Calculated properties

chalcopyrite AgInTe₂(110) on tetragonal InGaSb₂(100) [zincblende (110)] / r²SCAN+rVV10 / work of separation 0.947 J/m^2 / shortest distance across the interface 2.68 angstrom / interface dipole potential step ΔV 0.233 eV
cubic SrHg(100) on pyrite-type PdSb₂(100) / r²SCAN+rVV10 / work of separation 1.50 J/m^2 / shortest distance across the interface 2.81 angstrom / contact potential difference Φ(SrHg) − Φ(PdSb₂) -0.712 eV
cubic ZnSe(110) on triclinic Nb₂Se₉(010) / r²SCAN+rVV10 / work of separation 0.367 J/m^2 / shortest distance across the interface 2.44 angstrom / interface dipole potential step ΔV 0.225 eV
body-centered cubic Nb(110) on α-SrTa₂O₆(100) / r²SCAN+rVV10 (remark: this method failed a lab check: work of separation) / work of separation 1.61 J/m^2
B2 ThTe(110) on B1 MgO(100) / r²SCAN+rVV10 (remark: this method failed a lab check: work of separation) / work of separation 0.661 J/m^2
thortveitite-type In₂Si₂O₇(010) on tetragonal AgGaSe₂(110) / r²SCAN+rVV10 / work of separation 1.28 J/m^2 / shortest distance across the interface 1.83 angstrom / interface dipole potential step ΔV -0.665 eV
Pm-3m TmTl(111) on I-42d CuPN2(100) / r²SCAN+rVV10 (remark: this method failed a lab check: work of separation) / work of separation 4.11 J/m^2
orthorhombic Hf₃AlN(010) on cubic CdTe(110) / r²SCAN+rVV10 (remark: this method failed a lab check: work of separation) / work of separation 2.11 J/m^2
trigonal Cs₂PtC₂(101̄0) on cubic CdS(110) / r²SCAN+rVV10 / work of separation 0.333 J/m^2 / shortest distance across the interface 3.44 angstrom / interface dipole potential step ΔV -2.48 eV
FeB-type ZrGe(110) on tetragonal Bi₂OS₂(001) / r²SCAN+rVV10 (remark: this method failed a lab check: work of separation) / work of separation 1.47 J/m^2
tetragonal Cu₂ZnSiTe₄(001) on cubic AlP(100) / r²SCAN+rVV10 / work of separation 0.658 J/m^2 / shortest distance across the interface 2.24 angstrom / interface dipole potential step ΔV -0.398 eV
bcc Cr(110) on monoclinic HfS₃(001) / r²SCAN+rVV10 (remark: this method failed a lab check: work of separation) / work of separation 2.18 J/m^2
trigonal La₂O₃(0001) on anosovite-type Ta₃N₅(001) / r²SCAN+rVV10 / work of separation 2.15 J/m^2 / shortest distance across the interface 1.90 angstrom / interface dipole potential step ΔV -0.0837 eV
face-centered cubic Pb(111) on rhombohedral InSe(0001) / r²SCAN+rVV10 (remark: this method failed a lab check: work of separation) / work of separation 0.386 J/m^2
Pnnm FeSe2(001) on R-3m Sr3V2O8(01-12), fit 2 / r²SCAN+rVV10 / work of separation 0.953 J/m^2 / shortest distance across the interface 1.95 angstrom / interface dipole potential step ΔV 1.62 eV
rock-salt NiO(100) on cubic AlAs(100) / r²SCAN+rVV10 / work of separation 1.45 J/m^2 / shortest distance across the interface 1.79 angstrom / interface dipole potential step ΔV -1.32 eV